{"formula": "amorphous Zr₆₆Si₁₈W₁₆", "xc": "r2SCAN", "remark": "a learned potential made the glass", "E-modulus [GPa]": 98.945}
{"formula": "MgAg₄In₂", "sg": "P6₃/mmc", "xc": "r2SCAN", "E-modulus [GPa]": 58.2, "universal anisotropy factor AU": 1.4}
{"formula": "amorphous Fe₇₅B₂₀Zr₅", "xc": "r2SCAN", "remark": "a learned potential made the glass; the density missed its lab check", "E-modulus [GPa]": 167.316, "mean coordination by solid-angle shells": 12.175, "mean bond length by solid-angle shells [Å]": 2.502}
{"formula": "amorphous Ni₆₈Si₂₇W₅", "xc": "r2SCAN", "remark": "a learned potential made the glass", "E-modulus [GPa]": 141.039}
{"formula": "amorphous Fe₇₉B₁₂Si₉", "xc": "r2SCAN", "remark": "a learned potential made the glass", "E-modulus [GPa]": 139.065}
{"formula": "amorphous Zr₆₃Ti₃₂Ni₅", "xc": "r2SCAN", "remark": "a learned potential made the glass; the density missed its lab check", "E-modulus [GPa]": 60.918, "mean coordination by solid-angle shells": 12.096, "mean bond length by solid-angle shells [Å]": 3.074}
{"formula": "amorphous Fe₇₁B₁₉Cr₁₀", "xc": "r2SCAN", "remark": "a learned potential made the glass", "E-modulus [GPa]": 140.503}
{"formula": "amorphous Co₇₉B₂₁", "xc": "r2SCAN", "remark": "a learned potential made the glass", "E-modulus [GPa]": 168.316}
{"formula": "amorphous Ti₅₆Ta₁₈Si₁₄Zr₁₂", "xc": "r2SCAN", "remark": "a learned potential made the glass; the density missed its lab check", "E-modulus [GPa]": 97.566, "mean coordination by solid-angle shells": 12.180, "mean bond length by solid-angle shells [Å]": 2.925}
{"formula": "amorphous Co72B28", "xc": "r2SCAN", "remark": "a learned potential made the glass", "E-modulus [GPa]": 179.041}
{"formula": "amorphous Fe₇₃B₁₈Ni₉", "xc": "r2SCAN", "remark": "a learned potential made the glass", "E-modulus [GPa]": 154.546}
{"formula": "amorphous Zr₆₂Ir₁₄Ni₁₄Hf₁₀", "xc": "r2SCAN", "remark": "a learned potential made the glass", "E-modulus [GPa]": 72.891}
{"formula": "amorphous Fe₄₃Co₃₂B₂₅", "xc": "r2SCAN", "remark": "a learned potential made the glass", "E-modulus [GPa]": 182.313}
{"formula": "amorphous Mg₅₃Mo₂₆Ni₂₁", "xc": "r2SCAN", "remark": "a learned potential made the glass", "E-modulus [GPa]": 60.796}
{"formula": "amorphous Ni57W43", "xc": "r2SCAN", "remark": "a learned potential made the glass", "E-modulus [GPa]": 158.079}
{"formula": "amorphous Zr₇₀Si₁₆Ta₁₄", "xc": "r2SCAN", "remark": "a learned potential made the glass", "E-modulus [GPa]": 89.237}
{"formula": "Fe9ZnGe2", "sg": "I4/mmm", "xc": "r2SCAN", "E-modulus [GPa]": 114, "universal anisotropy factor AU": 7.8}
{"formula": "La₈Au₂Al", "sg": "Imm2", "xc": "r2SCAN", "E-modulus [GPa]": 38.8, "universal anisotropy factor AU": 0.61}
{"formula": "amorphous Fe₈₁P₁₃C₆", "xc": "r2SCAN", "remark": "a learned potential made the glass", "E-modulus [GPa]": 138.113}
{"formula": "amorphous Fe₆₅B₂₂Ni₁₃", "xc": "r2SCAN", "remark": "a learned potential made the glass", "E-modulus [GPa]": 154.678}
{"formula": "amorphous Fe71B21Ta8", "xc": "r2SCAN", "remark": "a learned potential made the glass; the density missed its lab check", "E-modulus [GPa]": 174.893, "mean coordination by solid-angle shells": 12.175, "mean bond length by solid-angle shells [Å]": 2.503}
{"formula": "amorphous Zr₆₂Si₃₈", "xc": "r2SCAN", "remark": "a learned potential made the glass", "E-modulus [GPa]": 119.176}
{"formula": "LaNiGeN", "sg": "P4/nmm", "xc": "r2SCAN", "E-modulus [GPa]": 180}
{"formula": "amorphous Cu₅₃Ni₃₃Si₁₄", "xc": "r2SCAN", "remark": "a learned potential made the glass", "E-modulus [GPa]": 94.676}
{"formula": "amorphous W₇₉N₂₁", "xc": "r2SCAN", "remark": "a learned potential made the glass", "E-modulus [GPa]": 218.854}
{"formula": "amorphous Fe₅₇B₂₁W₁₄Al₈", "xc": "r2SCAN", "remark": "a learned potential made the glass; the density missed its lab check", "E-modulus [GPa]": 166.997, "mean coordination by solid-angle shells": 12.053, "mean bond length by solid-angle shells [Å]": 2.515}
{"formula": "amorphous Ni70W21P9", "xc": "r2SCAN", "remark": "a learned potential made the glass", "E-modulus [GPa]": 145.746}
{"formula": "amorphous Ni₆₀Nb₃₁Mo₉", "xc": "r2SCAN", "remark": "a learned potential made the glass; the density missed its lab check", "E-modulus [GPa]": 130.491, "mean coordination by solid-angle shells": 12.137, "mean bond length by solid-angle shells [Å]": 2.66}
{"formula": "amorphous W64Nb36", "xc": "r2SCAN", "remark": "a learned potential made the glass", "E-modulus [GPa]": 143.666}
{"formula": "amorphous Fe₆₄B₂₂Si₁₄", "xc": "r2SCAN", "remark": "a learned potential made the glass", "E-modulus [GPa]": 173.019}
{"formula": "amorphous Fe₅₃B₃₃Co₁₄", "xc": "r2SCAN", "remark": "a learned potential made the glass; the density missed its lab check", "E-modulus [GPa]": 188.780, "mean coordination by solid-angle shells": 11.875, "mean bond length by solid-angle shells [Å]": 2.382}
{"formula": "amorphous Fe₆₉Co₁₈B₁₃", "xc": "r2SCAN", "remark": "a learned potential made the glass", "E-modulus [GPa]": 143.489}